Calculated properties

Task: estimate the HSE06 with spin–orbit coupling result for holes in AlNbO4 [Pbcn].
Answer: Seebeck coefficient (1e+18 cm⁻³ doping, 900 K) 802 μV/K, Seebeck coefficient (1e+19 cm⁻³ doping, 900 K) 604 μV/K, Seebeck coefficient (1e+20 cm⁻³ doping, 900 K) 407 μV/K and Seebeck coefficient (1e+21 cm⁻³ doping, 900 K) 218 μV/K

Task: estimate the HSE06 with spin–orbit coupling result for p-type carriers in NH4VO2(SO4)·3H2O [P2_1] (remark: The holes are so heavy that they may hop rather than move in bands, which the calculation assumes).
Answer: Seebeck coefficient (1e+18 cm⁻³ doping, 900 K) 858 μV/K, Seebeck coefficient (1e+19 cm⁻³ doping, 900 K) 660 μV/K, Seebeck coefficient (1e+20 cm⁻³ doping, 900 K) 462 μV/K and Seebeck coefficient (1e+21 cm⁻³ doping, 900 K) 264 μV/K

Q: What does HSE06 with spin–orbit coupling give for electrons in the conduction band of NaTl-type InNa?
A: The Seebeck coefficient (1e+18 cm⁻³ doping, 900 K) is -34 μV/K, the Seebeck coefficient (1e+19 cm⁻³ doping, 900 K) is -35 μV/K, the Seebeck coefficient (1e+20 cm⁻³ doping, 900 K) is -37 μV/K and the Seebeck coefficient (1e+21 cm⁻³ doping, 900 K) is -50 μV/K.

Task: estimate the r2SCAN with spin–orbit coupling result for p-type carriers in hydrohalite (NaCl·2H2O) (remark: The holes are so heavy that they may hop rather than move in bands, which the calculation assumes).
Answer: Seebeck coefficient (1e+18 cm⁻³ doping, 900 K) 886 μV/K, Seebeck coefficient (1e+19 cm⁻³ doping, 900 K) 687 μV/K, Seebeck coefficient (1e+20 cm⁻³ doping, 900 K) 489 μV/K and Seebeck coefficient (1e+21 cm⁻³ doping, 900 K) 291 μV/K

Q: What does HSE06 with spin–orbit coupling give for p-type carriers in ScTlSe2 [R-3m]?
A: The Seebeck coefficient (1e+18 cm⁻³ doping, 900 K) is 438 μV/K, the Seebeck coefficient (1e+19 cm⁻³ doping, 900 K) is 283 μV/K and the Seebeck coefficient (1e+20 cm⁻³ doping, 900 K) is 117 μV/K.

Q: What does HSE06 with spin–orbit coupling give for p-type carriers in Sn2Pd2NbY [Pmn2_1]?
A: The Seebeck coefficient (1e+18 cm⁻³ doping, 900 K) is -95 μV/K, the Seebeck coefficient (1e+19 cm⁻³ doping, 900 K) is 157 μV/K, the Seebeck coefficient (1e+20 cm⁻³ doping, 900 K) is 324 μV/K and the Seebeck coefficient (1e+21 cm⁻³ doping, 900 K) is 159 μV/K.

Task: estimate the HSE06 with spin–orbit coupling result for holes in Ba2CaIn2As4 [C2/m].
Answer: Seebeck coefficient (1e+18 cm⁻³ doping, 900 K) 84 μV/K, Seebeck coefficient (1e+19 cm⁻³ doping, 900 K) 468 μV/K, Seebeck coefficient (1e+20 cm⁻³ doping, 900 K) 297 μV/K and Seebeck coefficient (1e+21 cm⁻³ doping, 900 K) 112 μV/K

Task: estimate the r2SCAN with spin–orbit coupling result for p-type carriers in AlSbO4 (aluminum antimonate) [Cmmm].
Answer: Seebeck coefficient (1e+18 cm⁻³ doping, 900 K) 685 μV/K, Seebeck coefficient (1e+19 cm⁻³ doping, 900 K) 487 μV/K, Seebeck coefficient (1e+20 cm⁻³ doping, 900 K) 293 μV/K and Seebeck coefficient (1e+21 cm⁻³ doping, 900 K) 127 μV/K

Task: estimate the r2SCAN with spin–orbit coupling result for holes in alpha-NaVO3 [C2/c] (remark: The holes are so heavy that they may hop rather than move in bands, which the calculation assumes).
Answer: Seebeck coefficient (1e+18 cm⁻³ doping, 900 K) 857 μV/K, Seebeck coefficient (1e+19 cm⁻³ doping, 900 K) 658 μV/K, Seebeck coefficient (1e+20 cm⁻³ doping, 900 K) 460 μV/K and Seebeck coefficient (1e+21 cm⁻³ doping, 900 K) 263 μV/K

Q: What does HSE06 give for p-type carriers in Er2O2Se (erbium oxyselenide) [P-3m1]?
A: The Seebeck coefficient (1e+18 cm⁻³ doping, 900 K) is 696 μV/K, the Seebeck coefficient (1e+19 cm⁻³ doping, 900 K) is 498 μV/K, the Seebeck coefficient (1e+20 cm⁻³ doping, 900 K) is 300 μV/K and the Seebeck coefficient (1e+21 cm⁻³ doping, 900 K) is 114 μV/K.

Q: What does r2SCAN with spin–orbit coupling give for p-type carriers in orthorhombic lithium titanyl phosphate?
A: The Seebeck coefficient (1e+18 cm⁻³ doping, 900 K) is 798 μV/K, the Seebeck coefficient (1e+19 cm⁻³ doping, 900 K) is 600 μV/K, the Seebeck coefficient (1e+20 cm⁻³ doping, 900 K) is 401 μV/K and the Seebeck coefficient (1e+21 cm⁻³ doping, 900 K) is 204 μV/K.

Q: What does HSE06 with spin–orbit coupling give for electrons in the conduction band of Mo2Sr3N6 [Imm2]?
A: The Seebeck coefficient (1e+18 cm⁻³ doping, 900 K) is -646 μV/K, the Seebeck coefficient (1e+19 cm⁻³ doping, 900 K) is -448 μV/K, the Seebeck coefficient (1e+20 cm⁻³ doping, 900 K) is -254 μV/K and the Seebeck coefficient (1e+21 cm⁻³ doping, 900 K) is -85 μV/K.